At the HSE06//r2SCAN+rVV10 level, initially bare β-Si3N4(10-10), after replacing 6.0 N per nm² by 3 F each (1.32 nm² cell) (remark: a rebuilt layer, which a real surface needn't reach) shows a change in vacuum level on surface modification, aligned to the potential in the slab interior of 0.89 eV.
According to HSE06//r2SCAN+rVV10, hydroxylated bixbyite In2O3(111) (3.4 bridging OH/nm²) after adsorption of 3.4 HF/nm² (1.78 nm² supercell) (remark: a rebuilt layer, which a real surface needn't reach) has a change in vacuum level on surface modification, aligned to the potential in the slab interior of 1.65 eV.